First-principles data

2H-zinc sulfide, input structure: wurtzite (B4); DFT-PBE; energy relative to the R3m (form 1) structure: 2.01 meV/atom
hexagonal cadmium sulfide; DFT-PBE; energy relative to the R3m (form 1) structure: -0.58 meV/atom